Calculated properties

DFT (PBEsol) gives monoclinic BaSrTi2O6 (Cm, no. 8) a lattice constant a of 7.929 Å, a lattice constant b of 7.845 Å, a lattice constant c of 3.932 Å, a density of 5.658 g/cm³, a mean distance to the nearest neighbour of 2.062 Å and a β of the conventional cell of 90.12 °.
DFT (LDA) predicts that hexagonal InB2N3 (P63/mcm, no. 193) has a lattice constant a of 4.849 Å and a lattice constant c of 6.966 Å.
DFT (PBE) gives trigonal InAl2 (P-3m1, no. 164) a lattice constant a of 3.098 Å, a lattice constant c of 7.351 Å, a density of 4.587 g/cm³, a mean distance to the nearest neighbour of 2.910 Å and a mean distance from In to its 12 nearest neighbours of 3.122 Å.
DFT (LDA) predicts that a fluorine atom occupying an oxygen lattice site in rhombohedral Y2O3 (R-3c, no. 167) (1 out of 18) has a lattice constant a of 5.751 Å, a lattice constant c of 14.65 Å, a mean distance from the doped site to its 4 nearest neighbours of 2.377 Å and a change in volume per atom of 0.392 %.